Relaxed structures from a DFT study of In on Ga's site at the perfect screw dislocation in GaP (F-43m)

They can include metastable forms and reference structures, such as a clean host or a free molecule. Learned potentials proposed many of the starting structures, and made any amorphous part.

The defect in the dipole's cell (Ga287InP288, charge -2), relaxed in r2SCAN:
576
Lattice="20.4179 -18.8984 1.9269 19.8643 18.8984 -1.9277 0 0 15.4207" pbc="T T T"
Ga 28.945 9.844 -0.929
P 13.312 8.982 -0.718
P 26.698 9.126 -0.722
Ga 13.308 6.627 -0.647
Ga 15.536 9.785 -0.573
Ga 24.451 13.039 -0.568
P 17.799 5.884 -0.481
P 24.479 5.95 -0.539
Ga 20.022 6.693 -0.464
P 20.012 9.054 -0.505
Ga 22.236 9.864 -0.542
P 15.535 12.143 -0.536
P 22.228 12.227 -0.483
Ga 17.753 12.955 -0.452
Ga 17.828 3.527 -0.339
P 17.734 15.312 -0.306
Ga 19.94 16.135 -0.279
Ga 28.776 0.577 -0.054
Ga 39.153 0.38 0.033
P 19.867 18.49 -0.015
Ga 5.566 0.462 0.103
Ga 13.576 -2.841 0.368
Ga 26.924 -2.714 0.446
P 5.475 2.809 0.374
Ga 34.565 3.454 0.427
P 32.342 2.628 0.588
Ga 7.699 3.561 0.608
Ga 11.35 -6.049 0.747
P 11.394 -3.731 0.665
P 7.701 5.93 0.709
P 29.225 -6.691 0.796
Ga 30.08 6.682 0.879
P 9.94 9.042 0.944
P 30.083 9.051 0.949
Ga 9.934 6.679 1.025
P 9.089 -6.692 1.078
Ga 31.464 -5.955 1.106
P 31.464 -3.607 1.118
Ga 27.835 3.693 1.238
P 27.818 6.026 1.158
Ga 12.181 9.795 1.163
P 12.237 2.68 1.294
P 14.441 5.855 1.324
Ga 25.589 9.892 1.25
P 25.59 12.259 1.316
Ga 16.667 6.656 1.423
Ga 23.369 6.725 1.4
P 16.66 9.015 1.373
P 23.361 9.09 1.371
Ga 18.883 9.823 1.422
Ga 14.4 12.94 1.373
P 4.556 -3.496 1.525
Ga 33.668 -2.816 1.507
Ga 6.768 -2.66 1.456
P 10.3 -0.55 1.504
P 25.635 2.79 1.513
Ga 14.454 3.494 1.469
P 21.144 5.917 1.472
P 18.873 12.183 1.471
Ga 21.092 12.994 1.467
P 18.951 2.739 1.623
Ga 21.17 3.554 1.61
P 21.061 15.352 1.62
Ga 12.438 0.356 1.844
Ga 25.586 0.408 1.824
P 33.518 -0.478 1.864
P 16.817 -0.436 1.95
P 23.393 -0.383 1.895
Ga 35.748 0.334 1.938
Ga 2.191 0.421 1.934
Ga 19.024 0.385 1.902
P 6.688 -0.321 2.01
P 19.22 -16.162 2.215
Ga 21.432 -15.34 2.224
P 21.336 -3.55 2.195
Ga 16.886 -2.793 2.188
Ga 23.557 -2.73 2.235
P 19.145 -6.72 2.347
Ga 21.368 -5.907 2.349
P 14.672 -3.605 2.315
P 35.709 2.688 2.308
Ga 4.357 3.589 2.312
P 21.411 -12.981 2.355
Ga 16.928 -12.259 2.401
Ga 23.633 -12.174 2.423
P 16.929 -9.891 2.449
P 23.632 -9.814 2.449
Ga 19.153 -9.082 2.398
Ga 14.683 -5.965 2.446
P 14.703 -13.065 2.499
P 25.86 -6.649 2.497
P 28.128 -3.5 2.469
Ga 10.197 -2.798 2.503
In 29.016 0.506 2.542
Ga 25.858 -9.002 2.573
P 8.824 2.889 2.622
Ga 12.457 -9.11 2.66
P 12.46 -6.752 2.671
Ga 28.1 -5.853 2.661
Ga 31.225 3.513 2.667
P 31.233 5.884 2.739
Ga 8.745 0.568 2.898
Ga 28.952 9.848 2.929
Ga 30.394 -2.783 3.025
P 11.08 5.874 3.019
P 32.596 -6.753 3.075
Ga 7.965 -5.859 3.067
P 28.975 2.966 3.116
Ga 11.077 3.504 3.118
P 13.302 9.016 3.139
P 26.712 9.099 3.146
P 7.988 -3.482 3.225
Ga 13.31 6.653 3.209
Ga 26.719 6.732 3.153
P 24.49 5.942 3.317
P 20.008 9.049 3.348
Ga 15.531 9.802 3.282
Ga 22.233 9.857 3.313
P 15.523 12.16 3.316
Ga 24.447 13.031 3.281
P 34.804 -3.606 3.434
Ga 24.523 3.576 3.438
P 17.792 5.874 3.373
Ga 20.017 6.687 3.389
P 22.225 12.22 3.369
Ga 17.743 12.967 3.404
Ga 3.406 -2.721 3.509
P 15.59 2.7 3.454
Ga 17.815 3.513 3.515
P 17.716 15.325 3.548
Ga 37.011 -2.794 3.557
P 22.298 2.772 3.551
Ga 19.926 16.143 3.578
P 26.797 -0.343 3.73
P 3.266 -0.375 3.84
P 20.153 -0.408 3.845
P 36.944 -0.44 3.817
Ga 15.627 0.354 3.817
Ga 22.355 0.413 3.819
P 19.847 18.498 3.845
P 13.379 -0.46 3.917
Ga 5.445 0.431 3.921
Ga 39.146 0.381 3.86
Ga 32.46 0.232 3.953
P 22.561 -16.122 4.128
P 18.011 -3.583 4.127
Ga 20.225 -2.763 4.097
P 30.389 -0.764 4.082
Ga 18.064 -15.394 4.17
P 24.714 -3.505 4.21
Ga 13.524 -2.81 4.222
P 5.486 2.802 4.229
P 18.057 -13.028 4.309
Ga 20.279 -12.213 4.29
P 20.278 -9.85 4.327
P 22.499 -6.678 4.3
Ga 18.032 -5.942 4.27
Ga 26.946 -2.658 4.266
Ga 34.548 3.452 4.304
P 24.759 -12.951 4.357
Ga 15.815 -9.109 4.395
Ga 22.505 -9.038 4.361
P 15.812 -6.749 4.358
Ga 24.728 -5.861 4.382
Ga 13.594 -12.265 4.475
Ga 26.984 -12.157 4.524
P 13.595 -9.905 4.539
P 26.988 -9.802 4.525
P 11.278 -3.509 4.5
P 32.343 2.614 4.479
Ga 7.689 3.679 4.503
Ga 11.299 -5.906 4.596
P 7.685 6.008 4.577
Ga 29.224 -9.036 4.743
P 29.238 -6.682 4.654
Ga 30.079 6.656 4.737
P 30.08 9.031 4.802
P 9.944 9.057 4.799
P 9.081 -6.676 4.939
Ga 9.938 6.696 4.877
Ga 31.497 -5.994 5.004
P 31.508 -3.686 5.022
P 27.843 5.917 5.045
Ga 12.183 9.8 5.047
Ga 25.581 9.889 5.096
P 12.224 2.632 5.176
Ga 27.866 3.529 5.169
P 14.434 5.837 5.174
P 16.658 9.012 5.221
P 23.358 9.082 5.223
P 25.575 12.25 5.17
Ga 14.407 12.936 5.247
Ga 6.785 -2.695 5.283
Ga 14.446 3.469 5.33
P 21.142 5.915 5.323
Ga 16.661 6.649 5.275
Ga 23.368 6.716 5.251
Ga 18.883 9.824 5.273
P 18.876 12.185 5.319
Ga 21.097 12.999 5.317
P 4.561 -3.509 5.372
Ga 33.684 -2.828 5.384
P 25.628 2.793 5.379
Ga 8.715 0.526 5.514
P 18.952 2.738 5.47
Ga 21.172 3.553 5.456
P 21.071 15.361 5.466
Ga 25.734 0.437 5.649
P 16.818 -0.445 5.74
Ga 19.017 0.381 5.718
P 33.714 -0.489 5.793
P 6.578 -0.369 5.795
P 23.496 -0.368 5.768
Ga 35.866 0.334 5.809
Ga 2.186 0.424 5.815
Ga 12.347 0.319 5.911
Ga 16.878 -2.799 6.026
P 19.214 -16.162 6.061
Ga 21.427 -15.344 6.072
P 14.666 -3.615 6.138
P 21.353 -3.541 6.056
Ga 23.578 -2.719 6.084
P 21.415 -12.982 6.206
P 19.15 -6.715 6.208
Ga 21.375 -5.901 6.206
P 35.739 2.691 6.162
Ga 4.354 3.59 6.15
Ga 16.924 -12.258 6.263
Ga 23.637 -12.169 6.277
P 16.93 -9.889 6.31
P 23.637 -9.809 6.302
Ga 19.154 -9.078 6.257
P 25.87 -6.644 6.347
Ga 14.679 -5.975 6.286
P 28.125 -3.468 6.324
P 14.703 -13.066 6.368
Ga 25.868 -9.005 6.423
P 8.819 2.765 6.41
Ga 12.452 -9.119 6.483
P 12.451 -6.755 6.468
Ga 28.108 -5.827 6.508
Ga 31.174 3.434 6.538
Ga 10.195 -2.893 6.569
P 31.204 5.834 6.603
Ga 28.945 9.835 6.779
Ga 7.944 -5.874 6.931
Ga 30.38 -2.735 6.855
P 10.286 -0.567 6.908
P 30.506 -0.422 6.879
Ga 11.038 3.503 6.946
P 11.067 5.868 6.867
P 32.603 -6.749 6.982
Ga 26.708 6.745 6.974
P 13.315 8.981 6.989
P 26.703 9.103 6.986
P 7.947 -3.51 7.109
P 28.954 2.723 7.09
Ga 13.309 6.626 7.061
Ga 15.539 9.786 7.137
Ga 24.45 13.04 7.137
P 17.798 5.884 7.225
P 24.487 5.938 7.17
Ga 20.021 6.693 7.24
P 20.011 9.055 7.2
Ga 22.236 9.864 7.163
P 15.54 12.142 7.172
P 22.227 12.227 7.223
P 34.812 -3.611 7.316
P 15.615 2.704 7.31
Ga 24.514 3.571 7.308
Ga 17.756 12.957 7.259
Ga 37.015 -2.794 7.431
Ga 3.418 -2.711 7.356
P 22.286 2.772 7.403
Ga 17.827 3.526 7.365
P 17.738 15.315 7.401
Ga 19.944 16.138 7.43
Ga 22.332 0.412 7.641
P 3.347 -0.362 7.697
P 20.118 -0.405 7.686
P 26.744 -0.367 7.685
P 36.965 -0.44 7.72
Ga 15.786 0.362 7.661
Ga 39.152 0.383 7.738
P 19.874 18.493 7.689
P 13.635 -0.487 7.751
Ga 32.474 0.28 7.776
Ga 5.562 0.464 7.809
Ga 20.212 -2.76 7.944
P 22.556 -16.118 7.983
Ga 18.079 -15.383 8.025
P 17.994 -3.578 7.978
Ga 20.287 -12.209 8.142
Ga 18.02 -5.939 8.123
P 24.709 -3.512 8.073
Ga 13.574 -2.843 8.077
Ga 26.94 -2.689 8.146
P 5.474 2.81 8.081
Ga 34.582 3.473 8.147
P 18.069 -13.02 8.163
P 24.762 -12.947 8.213
P 20.285 -9.847 8.181
Ga 15.799 -9.111 8.25
Ga 22.51 -9.037 8.215
P 15.796 -6.745 8.213
P 22.504 -6.678 8.155
Ga 24.733 -5.867 8.235
Ga 28.883 0.482 8.17
Ga 13.565 -12.272 8.332
P 32.381 2.647 8.341
Ga 7.698 3.561 8.317
Ga 26.982 -12.136 8.407
P 13.569 -9.894 8.394
P 26.991 -9.782 8.393
P 11.392 -3.733 8.374
P 7.702 5.931 8.417
P 29.236 -6.658 8.507
Ga 11.348 -6.053 8.456
Ga 29.233 -9.024 8.6
Ga 30.08 6.674 8.582
P 9.943 9.041 8.65
Ga 9.934 6.678 8.732
P 30.081 9.046 8.659
P 9.088 -6.699 8.787
Ga 31.464 -5.89 8.857
P 31.448 -3.517 8.913
P 27.821 6.013 8.886
Ga 12.187 9.781 8.872
Ga 25.587 9.895 8.947
P 12.237 2.678 9.001
Ga 27.841 3.675 8.96
P 14.444 5.847 9.029
P 25.588 12.262 9.019
Ga 16.669 6.652 9.13
Ga 23.367 6.725 9.1
P 16.664 9.011 9.08
P 23.36 9.09 9.076
Ga 18.886 9.821 9.13
Ga 14.417 12.924 9.09
P 4.555 -3.494 9.23
Ga 33.679 -2.813 9.248
Ga 6.767 -2.659 9.163
P 10.299 -0.552 9.212
P 25.632 2.795 9.238
Ga 14.455 3.488 9.175
P 21.141 5.917 9.176
P 18.878 12.18 9.178
Ga 21.095 12.994 9.175
P 18.946 2.739 9.327
Ga 21.164 3.555 9.31
P 21.066 15.353 9.328
Ga 25.59 0.416 9.54
P 23.398 -0.379 9.621
Ga 2.196 0.424 9.641
Ga 12.438 0.353 9.552
Ga 19.016 0.384 9.598
P 33.644 -0.467 9.652
P 16.812 -0.438 9.653
P 6.686 -0.321 9.716
Ga 35.836 0.355 9.684
P 19.223 -16.157 9.919
Ga 21.434 -15.336 9.931
P 21.337 -3.547 9.905
Ga 16.884 -2.794 9.894
Ga 23.555 -2.725 9.937
P 14.67 -3.607 10.023
P 35.746 2.709 10.02
Ga 4.359 3.59 10.021
P 21.416 -12.976 10.063
Ga 16.935 -12.249 10.113
Ga 23.637 -12.168 10.132
Ga 19.156 -9.077 10.107
P 19.148 -6.716 10.057
Ga 21.371 -5.904 10.057
P 14.714 -13.051 10.214
P 16.933 -9.884 10.16
P 23.639 -9.805 10.158
P 25.871 -6.632 10.209
Ga 14.681 -5.967 10.154
P 28.132 -3.466 10.213
Ga 10.195 -2.798 10.211
Ga 25.866 -8.991 10.284
P 8.823 2.887 10.33
Ga 12.455 -9.113 10.368
P 12.459 -6.754 10.381
Ga 28.115 -5.839 10.376
Ga 31.227 3.509 10.357
P 31.219 5.881 10.454
Ga 8.743 0.567 10.606
Ga 28.95 9.856 10.633
Ga 28.818 0.614 10.663
P 11.081 5.868 10.727
P 32.615 -6.768 10.78
Ga 7.964 -5.859 10.773
Ga 11.077 3.499 10.826
Ga 26.699 6.766 10.845
P 13.312 8.994 10.841
P 26.704 9.124 10.849
P 7.987 -3.481 10.932
Ga 30.365 -2.784 10.885
P 28.963 2.94 10.873
Ga 13.315 6.637 10.916
P 24.48 5.953 11.024
Ga 15.539 9.788 10.992
Ga 22.233 9.858 11.019
P 15.538 12.146 11.028
Ga 24.448 13.033 10.988
P 34.832 -3.62 11.149
Ga 24.499 3.587 11.144
P 17.791 5.873 11.082
Ga 20.016 6.686 11.097
P 20.009 9.048 11.057
P 22.226 12.22 11.078
Ga 17.755 12.957 11.115
Ga 3.409 -2.72 11.217
P 15.588 2.699 11.163
Ga 17.813 3.512 11.223
Ga 37.036 -2.798 11.274
P 22.279 2.779 11.257
P 17.734 15.316 11.26
Ga 19.94 16.14 11.291
P 3.268 -0.374 11.549
P 20.125 -0.41 11.546
P 37.005 -0.441 11.548
P 26.78 -0.317 11.495
Ga 15.625 0.353 11.524
Ga 22.311 0.421 11.514
P 13.378 -0.459 11.626
Ga 32.602 0.348 11.643
Ga 5.446 0.431 11.63
Ga 39.192 0.384 11.582
P 19.867 18.494 11.569
P 22.563 -16.12 11.836
P 18.004 -3.584 11.835
Ga 20.217 -2.764 11.803
Ga 18.093 -15.379 11.882
P 24.697 -3.495 11.926
Ga 13.524 -2.809 11.931
P 30.449 -0.551 11.903
P 5.485 2.801 11.938
P 18.07 -13.015 12.019
Ga 20.29 -12.205 12
P 20.284 -9.843 12.037
P 22.502 -6.672 12.01
Ga 18.029 -5.942 11.979
Ga 26.918 -2.656 11.995
Ga 34.599 3.489 12.006
P 24.76 -12.951 12.066
Ga 15.813 -9.11 12.104
Ga 22.51 -9.033 12.07
P 15.809 -6.749 12.067
Ga 24.73 -5.857 12.094
Ga 13.589 -12.266 12.182
Ga 26.985 -12.161 12.233
P 13.591 -9.906 12.249
P 26.987 -9.805 12.235
P 11.277 -3.507 12.21
P 32.385 2.681 12.182
Ga 7.688 3.675 12.212
Ga 11.299 -5.903 12.304
P 7.684 6.003 12.286
P 29.236 -6.697 12.364
Ga 30.07 6.682 12.437
Ga 29.227 -9.054 12.452
P 9.945 9.043 12.508
P 30.078 9.05 12.51
P 9.08 -6.67 12.647
Ga 9.938 6.685 12.586
Ga 31.5 -6.045 12.693
P 31.539 -3.726 12.741
P 27.818 5.992 12.743
Ga 12.191 9.769 12.743
Ga 27.816 3.637 12.826
Ga 25.576 9.902 12.805
P 12.224 2.631 12.888
P 14.435 5.834 12.887
P 16.661 9.007 12.935
P 23.355 9.088 12.934
P 25.573 12.259 12.881
Ga 14.413 12.921 12.95
Ga 6.786 -2.694 12.993
Ga 14.448 3.467 13.043
P 21.137 5.918 13.034
Ga 16.663 6.645 12.988
Ga 23.361 6.723 12.961
Ga 18.886 9.819 12.986
P 18.88 12.18 13.034
Ga 21.101 12.996 13.03
P 4.563 -3.507 13.081
Ga 33.721 -2.849 13.087
P 25.604 2.816 13.082
Ga 8.715 0.526 13.224
P 18.945 2.739 13.182
Ga 21.163 3.558 13.168
P 21.075 15.357 13.181
Ga 19.004 0.383 13.428
Ga 25.622 0.454 13.354
P 33.77 -0.497 13.457
P 6.578 -0.368 13.506
P 16.809 -0.444 13.451
P 23.42 -0.366 13.463
Ga 2.2 0.422 13.533
Ga 35.923 0.35 13.519
Ga 12.35 0.319 13.622
Ga 16.876 -2.797 13.737
P 19.232 -16.159 13.775
Ga 21.44 -15.341 13.785
P 14.664 -3.613 13.848
P 21.338 -3.542 13.766
Ga 23.555 -2.714 13.798
P 21.419 -12.981 13.918
P 19.149 -6.713 13.917
Ga 21.372 -5.901 13.916
P 35.754 2.697 13.87
Ga 4.356 3.587 13.863
Ga 16.939 -12.244 13.971
Ga 23.639 -12.172 13.989
P 16.934 -9.879 14.02
P 23.633 -9.814 14.012
Ga 19.158 -9.074 13.966
Ga 14.68 -5.972 13.996
P 28.085 -3.521 14.036
P 14.716 -13.042 14.077
Ga 25.863 -9.02 14.135
P 25.855 -6.661 14.059
P 8.819 2.765 14.121
Ga 12.452 -9.111 14.191
P 12.451 -6.75 14.177
Ga 28.093 -5.88 14.224
P 30.425 -0.568 14.195
Ga 31.183 3.497 14.218
Ga 10.196 -2.891 14.28
P 31.202 5.873 14.304
Ga 30.339 -2.9 14.545
Ga 7.944 -5.87 14.642
P 10.288 -0.566 14.62
P 11.066 5.867 14.58
P 32.616 -6.787 14.664
P 28.932 2.839 14.694
Ga 11.039 3.502 14.657
Ga 26.69 6.778 14.688
P 7.948 -3.507 14.82
P 34.825 -3.624 15.02
P 15.615 2.706 15.026
Ga 24.503 3.583 15.019
Ga 37.027 -2.802 15.135
Ga 3.422 -2.714 15.069
P 22.278 2.777 15.115
P 26.653 -0.39 15.318
Ga 32.465 0.297 15.301
P 36.966 -0.451 15.436
P 3.352 -0.365 15.416
P 20.098 -0.405 15.399
Ga 15.789 0.364 15.378
Ga 22.302 0.418 15.357
P 13.637 -0.485 15.465
P 22.56 -16.12 15.698
Ga 18.096 -15.379 15.737
P 17.99 -3.578 15.69
Ga 20.206 -2.76 15.659
Ga 18.02 -5.938 15.835
P 24.692 -3.516 15.777
P 18.072 -13.018 15.873
P 24.76 -12.952 15.925
Ga 20.29 -12.209 15.854
P 20.284 -9.848 15.892
Ga 22.508 -9.04 15.927
P 15.796 -6.742 15.924
P 22.498 -6.681 15.865
Ga 24.725 -5.874 15.95
Ga 13.573 -12.257 16.04
Ga 15.802 -9.106 15.961
Ga 26.98 -12.146 16.118
P 13.571 -9.884 16.104
P 26.984 -9.795 16.103
Ga 29.228 -9.049 16.31
